cubic Mn3Bi2YO11 (space group Pn-3, No. 201) | HSE06 | density 7.65 g/cm³ | energy above competing phases 60 meV/atom